Calculated properties

| crystal | space group | functional | result |
|---|---|---|---|
| La3Ga4Al4 | Immm | r2SCAN | average Bader charge of La 1.38 e; average Bader charge of Ga -1.78 e; average Bader charge of Al 0.74 e |
| Zr2RhCu | P2_1/m | r2SCAN | average Bader charge of Zr 1.51 e; average Bader charge of Rh -1.90 e; average Bader charge of Cu -1.12 e |